crystal; symmetry; functional; result
Ba2RhNbO6; Fm-3m; r2SCAN meta-GGA; V/N 13.3 Å³ per atom
ordered Sr0.5Ca0.5TiO3; Pmc2_1, No. 26; r2SCAN meta-GGA; "Sr-projected mean phonon frequency 141 cm^-1; Ca-projected mean phonon frequency 180 cm^-1; Ti-projected mean phonon frequency 309 cm^-1; O-projected mean phonon frequency 402 cm^-1"
La8O8Te3Se; P4/mmm, No. 123; r2SCAN meta-GGA; "mean force-constant self-term for La 180 N/m; mean force-constant self-term for O 135 N/m; mean force-constant self-term for Te 56 N/m; mean force-constant self-term for Se 41 N/m"
LiP5; Pna21; r2SCAN meta-GGA; heat of formation -0.25 eV atom⁻¹